Crystal	Symmetry	System	Functional	Remark	ΔE_f [eV]
Ir3 La8 Se1 Te4	R-3m	neutral Ir-on-Te antisite defect (site 2 of 2), 32-atom cell, chemical potentials of the pure elements	DFT-PBEsol	-	3.56
Al2 Cu2 Pd2 Ti1 Zr1	P-4m2	neutral Cu-on-Ti antisite defect, 32-atom cell, chemical potentials of the pure elements	DFT-r2SCAN	-	1.61
TaWMo4Al2	R-3m	neutral Al-on-Mo antisite (8-fold site), 32-atom cell, from the pure elements	DFT-HSE06	doubtful: it includes the strain energy of another functional's geometry	-1.22
Ta3W5	Im-3m	neutral W vacancy (next to 6 Ta and 2 W), 32-atom cell, W-rich	DFT-HSE06	doubtful: it includes the strain energy of another functional's geometry	3.98
Sc6PtBi2 intermetallic	P31m	neutral Bi-site vacancy, 27-atom cell, chemical potentials of the pure elements	DFT-r2SCAN	-	3.43
lithium gallate	I-42d	neutral O-site vacancy, 32-atom cell, chemical potentials of the pure elements	DFT-HSE06	doubtful: it includes the strain energy of another functional's geometry	4.38
LiTi3O6	R3	neutral Ti vacancy (site 1 of 3), 40-atom cell, from the pure elements	PET-OMat-S (machine-learned potential)	-	3.48
ZnN6 (zinc nitride)	C2	neutral N-site vacancy (site 8 of 8), supercell of 42 atoms, under zinc-rich conditions	SevenNet-l3i5 (machine-learned potential)	-	-0.94